1. polar orthorhombic (Pca21) ZrO2 with Ca on 3.12% of the cation sites and compensating vacancies on 1.56% of the O sites, (001) film at +3% biaxial strain, one quasi-random Zr31CaO63 cell, uniform polarization reversal with oxygen crossing the cation planes, through Pbcm: DFT-LDA (remark: the same calculation in r2SCAN+rVV10 missed its lab check; real films switch at far lower fields) Ec (intrinsic, max. path slope, forward) 13.6 MV/cm, theoretical intrinsic coercivity from the steepest slope of the polarization-reversal path, backward 13.6 MV/cm
2. polar orthorhombic (Pca21) Hf0.5Zr0.5O2 with Zn on 3.12% of the cation sites and compensating vacancies on 1.56% of the O sites, stress-free, one quasi-random Zr16Hf15ZnO63 cell, uniform polarization reversal with oxygen crossing the cation planes, through Pbcm: DFT (PBEsol) (remark: the same calculation in r2SCAN+rVV10 missed its lab check; real films switch at far lower fields) Ec (intrinsic, max. path slope, forward) 15.7 MV/cm, theoretical intrinsic coercivity from the steepest slope of the polarization-reversal path, backward 15.7 MV/cm
3. wurtzite Ga0.75Sc0.25N with Y on 8.33% of the cation sites, stress-free, one quasi-random Ga32Sc12Y4N48 cell, uniform polarization reversal through the layered hexagonal structure: DFT-LDA (remark: the same calculation in r2SCAN+rVV10 missed its lab check; real films switch at far lower fields) Ec (intrinsic, max. path slope, forward) 20.0 MV/cm, theoretical intrinsic coercivity from the steepest slope of the polarization-reversal path, backward 19.3 MV/cm
4. Gd-substituted wurtzite GaN (8.33% cation-site substitution), stress-free, one quasi-random Ga44Gd4N48 cell, uniform polarization reversal through the layered hexagonal structure: r2SCAN meta-GGA (remark: the same calculation in r2SCAN+rVV10 missed its lab check; real films switch at far lower fields) Ec (intrinsic, max. path slope, forward) 35.1 MV/cm, theoretical intrinsic coercivity from the steepest slope of the polarization-reversal path, backward 35.0 MV/cm
5. polar o-HfO2 (Pca21) with 12.5% Al on the cation sublattice in adjacent-site clusters and 3.12% compensating vacancies on the O sublattice, stress-free, Hf28Al4O62 cell, uniform polarization reversal with the polar and spacer layers swapping roles: DFT-LDA (remark: the same calculation in r2SCAN+rVV10 missed its lab check; real films switch at far lower fields) Ec (intrinsic, max. path slope, forward) 13.9 MV/cm, theoretical intrinsic coercivity from the steepest slope of the polarization-reversal path, backward 13.6 MV/cm
6. ferroelectric orthorhombic phase of HfO2 with 12.5% Ce on cation sites, the dopants filling neighbouring cation layers perpendicular to [100] one after another, stress-free, Hf28Ce4O64 cell, uniform polarization reversal through the tetragonal structure: DFT-LDA (remark: the same calculation in r2SCAN+rVV10 missed its lab check; the tetragonal structure is no minimum here, so the path may pass by others; real films switch at far lower fields) Ec (intrinsic, max. path slope, forward) 12.6 MV/cm, theoretical intrinsic coercivity from the steepest slope of the polarization-reversal path, backward 12.8 MV/cm
7. polar Pca2₁ Hf0.5Zr0.5O2 containing Ca on 3.12% of cation sites together with compensating O-site vacancies on 1.56% of O sites, (001) film at -3% biaxial strain, one quasi-random Zr16Hf15CaO63 cell, uniform polarization reversal with oxygen crossing the cation planes, through Pbcm: r2SCAN meta-GGA (remark: the same calculation in r2SCAN+rVV10 missed its lab check; real films switch at far lower fields) Ec (intrinsic, max. path slope, forward) 18.2 MV/cm, theoretical intrinsic coercivity from the steepest slope of the polarization-reversal path, backward 19.6 MV/cm
8. Ga-substituted wurtzite Al0.67Sc0.33N (33.3% cation-site substitution), stress-free, one quasi-random Sc16Al16Ga16N48 cell, uniform polarization reversal through the layered hexagonal structure: DFT-LDA (remark: the same calculation in r2SCAN+rVV10 missed its lab check; real films switch at far lower fields) Ec (intrinsic, max. path slope, forward) 13.8 MV/cm, theoretical intrinsic coercivity from the steepest slope of the polarization-reversal path, backward 14.1 MV/cm
9. O-deficient orthorhombic Pca2_1 ZrO2 with uncompensated vacancies on 1.56% of the O sites, stress-free, Zr32O63 cell, uniform polarization reversal with the polar and spacer layers swapping roles: DFT-LDA (remark: the same calculation in r2SCAN+rVV10 missed its lab check; real films switch at far lower fields) Ec (intrinsic, max. path slope, forward) 10.9 MV/cm, theoretical intrinsic coercivity from the steepest slope of the polarization-reversal path, backward 9.1 MV/cm
10. polar orthorhombic (Pca21) HfO2 with Gd on 3.12% of the cation sites and F on 1.56% of the anion sites, stress-free, one quasi-random Hf31GdO63F cell, uniform polarization reversal with the polar and spacer layers swapping roles: DFT (PBEsol) (remark: the same calculation in r2SCAN+rVV10 missed its lab check; another path to the same state is lower; real films switch at far lower fields) Ec (intrinsic, max. path slope, forward) 16.5 MV/cm, theoretical intrinsic coercivity from the steepest slope of the polarization-reversal path, backward 14.7 MV/cm
11. wurtzite Al0.83Sc0.17N with Gd on 16.7% of the cation sites, stress-free, one quasi-random Al32Sc8Gd8N48 cell, uniform polarization reversal through the layered hexagonal structure: DFT-LDA (remark: the same calculation in r2SCAN+rVV10 missed its lab check; real films switch at far lower fields) Ec (intrinsic, max. path slope, forward) 16.1 MV/cm, theoretical intrinsic coercivity from the steepest slope of the polarization-reversal path, backward 18.8 MV/cm
12. polar orthorhombic Hf0.5Zr0.5O2 with both Si substitution (3.12% of cation sites) and uncompensated O-site vacancies (1.56% of O sites), stress-free, one quasi-random Zr16Hf15SiO63 cell, uniform polarization reversal with oxygen crossing the cation planes, through Pbcm: DFT-LDA (remark: the same calculation in r2SCAN+rVV10 missed its lab check; real films switch at far lower fields) Ec (intrinsic, max. path slope, forward) 16.7 MV/cm, theoretical intrinsic coercivity from the steepest slope of the polarization-reversal path, backward 16.1 MV/cm